Computed values

Task: estimate the TASK result for a regular Ge-Ge bond with added NH near the interface of nitrided GeO2 on Ge(001) (1.1 Å into the Ge from interface 2) (remark: one site in one model; one charge is only metastable; a lower structure may be missing; the defect moves or rebonds away from this site; a nearby site is lower; a lower state of another sort isn't counted; the same calculation in HSE06 missed its lab check).
Answer: E_t − E_v (+1/0), Ge -1.34 eV

Task: estimate the DFT-HSE06 result for near-interface H interstitial in Al2O3/Ge(001) (0.5 Å into the amorphous Al2O3 from interface 2, the lower (001) face of Ge against Al2O3, bonded to 1 O at charge +1, bonded to 1 O at charge -1) (remark: one site in one model; one charge is only metastable; the H stays a proton, with its electrons on the stack's own atoms; not converged with the cell's size; this method missed its lab check).
Answer: E_t − E_v (0/-1), Ge -0.57 eV, CTL (0/-1) depth below the Ge CBM 1.23 eV, (0/-1) charge transition level above the a-Al2O3 VBM 1.69 eV and CTL (0/-1) depth below the a-Al2O3 CBM 3.75 eV

Q: What does DFT-HSE06 give for a near-interface Ge vacancy in HfO2/Ge(001) (1.8 Å into the Ge from interface 1, the upper (001) face of Ge against HfO2, at a site bonded to 4 Ge) (remark: one site in one model; one charge is only metastable; the defect moves or rebonds away from this site; includes a wider rearrangement of the stack; not converged with the cell's size; this method missed its lab check)?
A: The E_t − E_v (+2/+1), Ge is 1.09 eV, the CTL (+2/+1) depth below the Ge CBM is -0.43 eV, the (+2/+1) charge transition level above the a-HfO2 VBM is 2.96 eV, the CTL (+2/+1) depth below the a-HfO2 CBM is 2.60 eV, the E_t − E_v (+2/-2), Ge is 0.88 eV and the CTL (+2/-2) depth below the Ge CBM is -0.21 eV.